Simulation summary

HSE06 + SOC run on Bi₂OSe₂ in Cmc2₁, No. 36, conduction electrons finished: maximum power factor divided by relaxation time at 300 K = 2.6 ×10¹⁰ W/(m K² s), maximum power factor divided by relaxation time at 600 K = 13 ×10¹⁰ W/(m K² s), maximum power factor divided by relaxation time at 900 K = 26 ×10¹⁰ W/(m K² s)
r²SCAN + SOC run on Bi₂ZnF₈ in C2/m, No. 12, conduction electrons finished: maximum power factor divided by relaxation time at 300 K = 11 ×10¹⁰ W/(m K² s), maximum power factor divided by relaxation time at 600 K = 20 ×10¹⁰ W/(m K² s), maximum power factor divided by relaxation time at 900 K = 28 ×10¹⁰ W/(m K² s)
r²SCAN + SOC run on stannite Cu₂ZnSiTe₄ in I4̄2m, No. 121, hole carriers (remark: The undoped crystal's own electrons and holes change the coefficient by 10 μV/K or more up to 10¹⁹ per cm³ at 600 K and up to 10¹⁹ at 900 K, and the second set's often at heavier doping and lower temperature too. Those values, of which some even have their sign reversed, hang on the gap, and on giving electrons and holes the same relaxation time. r2SCAN usually makes a gap too narrow. HSE06 gives these bands a gap of 0.84 eV) finished: peak relaxation-time-normalized power factor at 300 K with S at least 100 μV K⁻¹ in absolute value = 5.2 ×10¹⁰ W/(m K² s), peak relaxation-time-normalized power factor at 600 K with S at least 100 μV K⁻¹ in absolute value = 18 ×10¹⁰ W/(m K² s)
r²SCAN + SOC run on Ba₃Sr₂CaTe₆ in C2/m, No. 12, hole carriers finished: maximum power factor divided by relaxation time at 300 K = 5.7 ×10¹⁰ W/(m K² s), maximum power factor divided by relaxation time at 600 K = 15 ×10¹⁰ W/(m K² s), maximum power factor divided by relaxation time at 900 K = 25 ×10¹⁰ W/(m K² s)
r²SCAN + SOC run on LiInP₂O₇ in P2₁, No. 4, hole carriers (remark: The holes are so heavy that they may hop rather than move in bands, which the calculation assumes) finished: maximum power factor divided by relaxation time at 300 K = 6.7 ×10¹⁰ W/(m K² s), maximum power factor divided by relaxation time at 600 K = 5.2 ×10¹⁰ W/(m K² s), maximum power factor divided by relaxation time at 900 K = 5.1 ×10¹⁰ W/(m K² s)
HSE06 + SOC run on CsSn₂Cl₅ in I4/mcm, No. 140, conduction electrons finished: maximum power factor divided by relaxation time at 300 K = 23 ×10¹⁰ W/(m K² s), maximum power factor divided by relaxation time at 600 K = 43 ×10¹⁰ W/(m K² s), maximum power factor divided by relaxation time at 900 K = 60 ×10¹⁰ W/(m K² s)
r²SCAN + SOC run on CaAgAsO₄ in Cmcm, No. 63, hole carriers finished: maximum power factor divided by relaxation time at 300 K = 24 ×10¹⁰ W/(m K² s), maximum power factor divided by relaxation time at 600 K = 48 ×10¹⁰ W/(m K² s), maximum power factor divided by relaxation time at 900 K = 59 ×10¹⁰ W/(m K² s)
r²SCAN + SOC run on NaCl-type HoN, conduction electrons (remark: The undoped crystal's own electrons and holes change the coefficient by 10 μV/K or more up to 10¹⁸ per cm³ at 600 K and up to 10¹⁹ at 900 K, and the second set's often at heavier doping and lower temperature too. Those values hang on the gap, and on giving electrons and holes the same relaxation time. r2SCAN usually makes a gap too narrow. In the DFT code and without spin-orbit coupling, HSE06 gives these bands a gap of 0.89 eV) finished: maximum power factor divided by relaxation time at 300 K = 8.8 ×10¹⁰ W/(m K² s), maximum power factor divided by relaxation time at 600 K = 24 ×10¹⁰ W/(m K² s), maximum power factor divided by relaxation time at 900 K = 42 ×10¹⁰ W/(m K² s)
HSE06 + SOC run on CuRhSnS₄ in Imma, No. 74, conduction electrons finished: peak relaxation-time-normalized power factor at 300 K with S at least 100 μV K⁻¹ in absolute value = 10 ×10¹⁰ W/(m K² s)
HSE06 + SOC run on chalcopyrite AgAlSe₂, hole carriers finished: maximum power factor divided by relaxation time at 300 K = 17 ×10¹⁰ W/(m K² s), maximum power factor divided by relaxation time at 600 K = 36 ×10¹⁰ W/(m K² s), maximum power factor divided by relaxation time at 900 K = 45 ×10¹⁰ W/(m K² s)
HSE06 + SOC run on BiSbTe in Pnma, No. 62, conduction electrons finished: maximum power factor divided by relaxation time at 300 K = 12 ×10¹⁰ W/(m K² s), maximum power factor divided by relaxation time at 600 K = 35 ×10¹⁰ W/(m K² s), maximum power factor divided by relaxation time at 900 K = 57 ×10¹⁰ W/(m K² s)
HSE06 + SOC run on SrAs2O6 in P63/mcm, electrons finished: maximum power factor divided by relaxation time at 300 K = 2.8 ×10¹⁰ W/(m K² s), maximum power factor divided by relaxation time at 600 K = 7.8 ×10¹⁰ W/(m K² s), maximum power factor divided by relaxation time at 900 K = 14 ×10¹⁰ W/(m K² s)